Computed values

Formula; Symmetry; Case; Functional; Remark; Result; measured
hexagonal BaBr2; -; under uniaxial strain of +3% in the [1-100] direction; DFT-PBEsol; -; static dielectric constant κ 12; -
Co2Zr2Ca; I4/mmm; -; rev-vdW-DF2; -; near-Fermi-level density of states (DOS, window half-width ≈ 0.2 eV) 0.821 states/eV per atom; -
ZrGeO4; I41/a; +0.75% biaxial strain in the (001) plane; HSE06+BSE; -; "binding energy Eb of the lowest-energy direct exciton 0.465 eV; lowest bright exciton energy 5.333 eV; index of refraction at 589 nm (excitons included) 2.197"; -
WNbSe4; P2/m; -; GFN1-xTB (tight binding); -; V/N 18 Å³/atom; -
NbYO4; P2/c; constrained to the InNbO4 lattice; DFT-HSE06; -; calculated E_gap 5.1 eV; unstrained NbYO4 (C2/c): optical gap 4.3 eV (luminescence excitation spectrum)
ordered Cs0.5K0.5AgO2; C2; -; DFT-PBEsol; -; "shear modulus (VRH average) 9.60 GPa; E_Hill 25.28 GPa; maximum zone-centre phonon frequency ω_max of the modelled cell 588.2 cm-1; CsAgO2–KAgO2 mixing energy (C2/c endmembers as reference) 15.70 meV atom⁻¹; VRH Poisson's ratio 0.316; polycrystalline P-wave velocity 2.919 km/s"; -
YLaO4; P1; (010) plane strained biaxially by +3%; DFT-HSE06; -; V/N 15 Å³/atom; -
ZrBaN2; P4/nmm; -; BLYP; -; lowest Γ-point phonon frequency excluding acoustic modes (imaginary reported as negative) 66.14 cm-1; -
Zn2Ni3CoSc6; I4mm; -; r²SCAN+rVV10; -; calculated E_gap 0.0 eV; -
Ga4CdSb4Te; R3m; -; PET-OMAD-S (machine-learned potential); -; bulk modulus 46 GPa; -
CuCd3; Pmm2; -; DFT-PBEsol; without LO-TO splitting; highest phonon wavenumber at q = 0 (without LO–TO splitting) 174 cm-1; -
hexagonal-diamond Ge; -; (11-20) plane strained biaxially by +1.2%; optB88-vdW; -; calculated E_gap 0.0 eV; -